Calculations on Pb$_{7}$SnS$_{6}$Se$_{2}$ (space group P2/m, no. 10) with r2SCAN yield a unit cell dimension a of 7.358 angstrom, a b-axis lattice constant of 4.249 angstrom and a lattice parameter c of 14.09 angstrom.
Calculations on Eu substituting for Ca in CaCuF5 (space group P-1) (1 in 4) with PBEsol (remark: not the ground state) yield an average bond length at the dopant site (7 nearest neighbors) of 2.277 angstrom.
With MACE-MPA-0 (machine-learned potential), we obtain for Y$_{2}$LuScO$_{6}$(11-20) (space group P-6m2, no. 187) (5.4 Å thick film) a surface formation energy of 1.25 J/m².
Calculations on a neutral Ni vacancy (site 1 of 3) in PtNi5Al6 (space group Pmmm) (24-atom cell) with HSE12s yield a near-Fermi-level density of states (DOS, window half-width ≈ 0.4 eV) of 0.288 states/eV per atom.
With PBEsol, we obtain for a neutral gold monovacancy (V$_{\mathrm{Au}}$) in Ni$_{4}$AuAl$_{3}$ (space group P4/mmm, no. 123) (calculated in a cell of 32 atoms) (remark: doubtful: the average over energy may be far from the value at the Fermi level itself, and can even change the other way) a near-Fermi-level density of states (DOS, window half-width ≈ 0.4 eV) of 0.486 states/eV per atom.
With LDA, we obtain for Sr$_{4}$Ca$_{4}$La$_{8}$In$_{15}$Sn (space group R3m, no. 160) a near-Fermi-level density of states (DOS, window half-width ≈ 0.4 eV) of 0.722 states/eV per atom.
Calculations on Pd2Cu3Ga8 (space group Cmmm) with HSE06 (remark: doubtful: it includes the strain energy of another functional's geometry) yield a formation energy from the elements of -0.29 eV atom⁻¹.
With PBEsol, we obtain for a neutral gallium monovacancy (V$_{\mathrm{Ga}}$) (site 1 of 3) in In$_{2}$Ga$_{3}$Al$_{2}$Sb$_{7}$ (space group Imm2, no. 44) (supercell size: 28 atoms, reference: pure elements) (remark: doubtful) an energy of formation of 1.96 eV.
Calculations on HfIrGe (space group P6$_{3}$mc, no. 186) with LDA yield a near-Fermi-level density of states (DOS, window half-width ≈ 0.2 eV) of 0.616 states/eV per atom.
Calculations on a lithium-for-nickel substitution (Li$_{\mathrm{Ni}}$) in V$_{6}$PtNi (space group Pm-3, no. 200) (1 of 4 replaced) with PBEsol yield a near-Fermi-level density of states (DOS, window half-width ≈ 0.4 eV) of 1.210 states/eV per atom.
With PBEsol, we obtain for YRh$_{2}$B$_{2}$C(100) (space group I4/mmm, no. 139) (9.4 Å thick film) a work function Φ of 4.35 eV.
Calculations on TiV$_{2}$Sn (space group P4$_{2}$/mmc, no. 131) with WC (remark: doubtful: it includes the strain energy of another functional's geometry) yield a formation energy from the elements of -0.16 eV atom⁻¹.